Calculated properties

## bare W(110) as against amorphous HfO2 with 6.7 × 10¹⁴ OH/cm², initial uptake of tetrakis(dimethylamido)hafnium after the inhibitor bis(dimethylamino)dimethylsilane (100 Pa; a layer with a one-molecule gap in each cell wherever it stays), precursor partial pressure 10 Pa
transition-state theory on r²SCAN+rVV10 (no better than guessing on published processes) results
remark: this method missed its lab check on sticking probabilities; first steps on ideal surfaces, not a film's selectivity; one patch of a glass that a learned potential made; this approach missed its lab check on selectivity; uptake on HfO2 may be too high; uptake on W(110) may be too high
log10 of the ratio of the uptake rate on W(110) to that on HfO2 at 150 °C: 0.0
log10 of the ratio of the uptake rate on W(110) to that on HfO2 at 250 °C: 0.0
log10 of the ratio of the uptake rate on W(110) to that on HfO2 at 350 °C: 0.0